Ga2TeSe (P63mc, No. 186), two-dimensional structure, 4 layers by revTPSS => hole mass (harmonic mean over directions) 2.319 m_e
Sc3InSi4O14 (C2) by GGA-PBEsol (remark: doubtful) => hole mass (harmonic mean over directions) 2.916 m_e
Al4Te2SeS, two-dimensional structure by r²SCAN => hole mass (harmonic mean over directions) 0.230 m_e
AlGa7P2As6 (Cm, No. 8) by GGA-PBEsol => hole mass (harmonic mean over directions) 0.122 m_e, energy of mixing from Ga4PAs3 and Al4PAs3 in the Amm2 structure 1.629 meV/atom
Cs5Ca2As3 (I4/mmm, No. 139) by AM05 (remark: doubtful: the gap is so narrow that the bands may be inverted) => hole mass (harmonic mean over directions) 0.584 m_e
Cd2AlIn3O8 (R-3m, No. 166) by LDA (remark: doubtful) => hole mass (harmonic mean over directions) 1.469 m_e
Tl3NS3 (R3m, No. 160) by r²SCAN => hole mass (harmonic mean over directions) 0.734 m_e
Ca8Bi4SO (Cmmm, No. 65) by GGA-PBEsol => hole mass (harmonic mean over directions) 0.184 m_e, energy of mixing from Ca4Bi2O and Ca4Bi2S in the I4/mmm structure -14.23 meV/atom
MgCdZn2Ge2O8 (Imm2, No. 44) by GGA-PBEsol (remark: doubtful) => hole mass (harmonic mean over directions) 2.729 m_e
Y2In2Sc4AlGa3N12 (C2, No. 5) by GGA-PBE => hole mass (harmonic mean over directions) 0.479 m_e, energy of mixing from YInSc2Al2N6 and YInSc2Ga2N6 in the C2 structure -3.053 meV/atom
Ga2Se2S (P1, No. 1) by GGA-PBE => hole mass (harmonic mean over directions) 0.387 m_e, energy of mixing from Ga2Se3 and Ga2S3 in the Cc structure 5.324 meV/atom
InOBr (Pmmn, No. 59), two-dimensional structure, 2 layers by r2SCAN+rVV10 (remark: doubtful) => hole mass (harmonic mean over directions) 1.305 m_e
BaSrF2Cl2 (Imma, No. 74) by GGA-PBE => hole mass (harmonic mean over directions) 1.533 m_e, shear modulus (Hill average) 18.16 GPa, Young's modulus (Hill average) 47.61 GPa, highest zone-centre vibration of the computed cell 296.4 cm⁻¹, energy of mixing from BaFCl and SrFCl in the P4/nmm structure 11.59 meV/atom, Poisson's ratio (Hill average) 0.311
CdPSe3 (R-3, No. 148) by rev-vdW-DF2 => hole mass (harmonic mean over directions) 0.939 m_e
In3GaSe4 (Pm) by PBE+D3 => hole mass (harmonic mean over directions) 0.115 m_e
CsRbNa2Be2F8 (P3, No. 143) by GGA-PBEsol (remark: doubtful) => hole mass (harmonic mean over directions) 7.753 m_e